{"formula": "PbSiF6", "sg": "#15", "xc": "r2SCAN+rVV10", "crystallographic density Dx [g cm⁻³]": 6.03, "energy relative to competing phases [meV/atom]": -73}